Simulation summary

[DFT-r2SCAN] ZnBi2TiO6 (space group R3) (remark: doubtful): mh* (harmonic average over directions) = 1.484 m₀
[PBE+D3(BJ)] trigonal Hf₂SSe₃ (space group P3m1), +2.4% [11-20] uniaxial strain: mh* (harmonic average over directions) = 0.253 m₀, E_strained − E_unstrained = 4.721 meV atom⁻¹, uniaxial normal stress (compression negative) = 2.681 GPa
[DFT-PBE] orthorhombic Y₂Sc₃Al₂N₇ (space group Imm2): mh* (harmonic average over directions) = 0.387 m₀
[r2SCAN+rVV10] orthorhombic InGaAlN₃ (space group Cmc2₁) (remark: doubtful): mh* (harmonic average over directions) = 0.591 m₀
[DFT-PBE] tetragonal SrBaTi₂O₆ (space group P4/mmm) (remark: doubtful): mh* (harmonic average over directions) = 1.132 m₀
[GLLB-SC] monoclinic Pb₂STe (space group Pm): mh* (harmonic average over directions) = 0.197 m₀
[DFT-PBE] rhombohedral CaZrO₃ (space group R-3) (remark: doubtful): mh* (harmonic average over directions) = 2.607 m₀
[DFT-PBE] monoclinic CdSnSi₂O₇ (space group C2), +1.5% equibiaxial strain in (001): mh* (harmonic average over directions) = 1.971 m₀, E_strained − E_unstrained = 3.172 meV atom⁻¹, average in-plane normal stress (+ tensile, − compressive) = 2.904 GPa
[PBE+D3(BJ)] AsSbSTe₂, sheet: mh* (harmonic average over directions) = 0.605 m₀
[WC] hexagonal Rb₂Se (space group P6₃/mmc), at 0.5 GPa: mh* (harmonic average over directions) = 0.578 m₀
[DFT-PBE] BaSrHf2O6 (space group P4/mmm), -0.8% biaxial strain in the (110) plane: mh* (harmonic average over directions) = 1.153 m₀
[DFT-PBE] Ga3InO6 (space group R3): mh* (harmonic average over directions) = 1.546 m₀, G_Hill = 74.50 GPa, Young's modulus (Voigt–Reuss–Hill average) = 196.3 GPa, single-crystal elastic constant C11 = 318.6 GPa, single-crystal elastic constant C12 = 152.5 GPa
[rVV10] In2Ge2O5 (space group P-3m1) (remark: doubtful): mh* (harmonic average over directions) = 1.187 m₀
[r2SCAN+rVV10] hexagonal InGaO₃: mh* (harmonic average over directions) = 1.601 m₀
[mBJ] pseudocubic CdIn₂Se₄, +1% biaxial strain in (001), no Poisson relaxation (remark: doubtful): mh* (harmonic average over directions) = 0.578 m₀
[DFT (LDA)] tetragonal HfTiSi₂O₈ (space group I-4m2): mh* (harmonic average over directions) = 2.102 m₀
[DFT-PBE] rhombohedral Sb₂O₂Te (space group R3m) (remark: doubtful): mh* (harmonic average over directions) = 0.197 m₀
[BLYP] K2NiF4-type Sr₂ZrO₄, -1.5% equibiaxial strain in (001): mh* (harmonic average over directions) = 1.484 m₀, E_strained − E_unstrained = 5.317 meV atom⁻¹, average in-plane normal stress (+ tensile, − compressive) = -3.621 GPa
[PBE+D3(BJ)] WMoSe4 (space group P-6m2), +1.5% biaxial strain in the (0001) plane, other dimensions held: mh* (harmonic average over directions) = 0.821 m₀, E_strained − E_unstrained = 6.008 meV atom⁻¹, average in-plane normal stress (+ tensile, − compressive) = 3.268 GPa
[DFT-r2SCAN] β-tridymite SiO₂, at 6 GPa (remark: doubtful): mh* (harmonic average over directions) = 1.438 m₀
[DFT-PBEsol] YLuSi2O7 (space group C2): mh* (harmonic average over directions) = 2.572 m₀
[DFT-r2SCAN] CdSnSi2O6 (space group C2/c), +1.2% biaxial strain in the (001) plane: mh* (harmonic average over directions) = 1.518 m₀, E_strained − E_unstrained = 1.764 meV atom⁻¹, average in-plane normal stress (+ tensile, − compressive) = 2.062 GPa
[GFN1-xTB (tight binding)] TiO2 (space group P6422), -3% biaxial strain in the (0001) plane, other dimensions held: mh* (harmonic average over directions) = 2.638 m₀, E_strained − E_unstrained = 11.44 meV atom⁻¹, average in-plane normal stress (+ tensile, − compressive) = -3.710 GPa [experiment: unstrained TiO2 (anatase, I41/amd): hole mass = 0.8 m_e]
[DFT-PBE] tetragonal Pb₂HfTiO₆ (space group P4/mmm) (remark: doubtful): mh* (harmonic average over directions) = 0.461 m₀
[DFT-PBEsol] alpha-Hg₂MoO₄: mh* (harmonic average over directions) = 0.523 m₀
[DFT-PBE] trigonal ScGa₂Al₃N₆ (space group P3m1): mh* (harmonic average over directions) = 0.724 m₀, G_Hill = 87.78 GPa, Young's modulus (Voigt–Reuss–Hill average) = 225.4 GPa, single-crystal elastic constant C11 = 315.5 GPa, single-crystal elastic constant C12 = 112.0 GPa
[DFT-r2SCAN] palmierite-type Sr₃P₂O₈: mh* (harmonic average over directions) = 2.099 m₀
[DFT-PBEsol] monoclinic CuGaW₂O₈ (space group P2), -0.75% equibiaxial strain in (100) (remark: doubtful): mh* (harmonic average over directions) = 1.810 m₀
[DFT-PBE] rhombohedral LuGa₂AlO₆ (space group R3): mh* (harmonic average over directions) = 2.401 m₀, G_Hill = 80.53 GPa, Young's modulus (Voigt–Reuss–Hill average) = 209.6 GPa, single-crystal elastic constant C11 = 328.4 GPa, single-crystal elastic constant C12 = 155.0 GPa
[DFT-PBE] monoclinic AlTaO₄ (space group C2/m), -0.75% equibiaxial strain in (001): mh* (harmonic average over directions) = 2.801 m₀, E_strained − E_unstrained = 1.793 meV atom⁻¹, average in-plane normal stress (+ tensile, − compressive) = -2.900 GPa
[rev-vdW-DF2] hexagonal SiC (space group P6₃/mmc), at the lattice parameters of GeC (remark: doubtful): mh* (harmonic average over directions) = 0.556 m₀ [experiment: unstrained SiC (alpha, wurtzite, P63mc): hole mass = 1 m_e (300 K)]
[PBE+D3] monoclinic Al₈Se₅S₃ (space group Pm), +2.4% equibiaxial strain in (001): mh* (harmonic average over directions) = 0.453 m₀